DFT results

HSE06 run on β-tantalum hemihydride finished: mean density of states in a window of roughly ±0.2 eV centred on EF = 0.372 states/eV per atom, Fermi-surface average of vF = 6.449 10⁵ m/s
HISS+SOC run on Zn4CdSe2Te3 (R3m), [1-100] axis strained uniaxially by +1% finished: cell volume per atom = 27 A^3/atom
HSE06+BSE run on TeP2O6F2 (P-3), +0.5% biaxial strain in the (0001) plane finished: ground-state direct-exciton binding energy = 0.861 eV, excitation energy of the lowest-lying bright excitonic state = 4.232 eV, index of refraction at 589 nm (excitons included) = 1.916
HSE06 run on V2ZrO4 (Imma), constrained to the TiV2O4 lattice finished: average nearest-neighbor distance = 1.971 angstrom, Zr-site bond length averaged over the 4 nearest neighbours = 1.933 angstrom
HSE06 run on Al2ZrSi (Cmcm) finished: lowest Γ-point phonon frequency excluding acoustic modes (imaginary reported as negative) = 128.3 cm⁻¹
HLE17 run on VNbGaCrO8 (Cm) finished: largest on-site spin moment = 2.998 μB
MACE-MPA-0 (machine-learned potential) run on ZnBa3O4 (Cmmm) finished: highest zone-center phonon frequency of the computed cell = 430.7 cm⁻¹
PET-OMat-S (machine-learned potential) run on Pt2NiV (P4/mmm) finished: cell volume per atom = 14 A^3/atom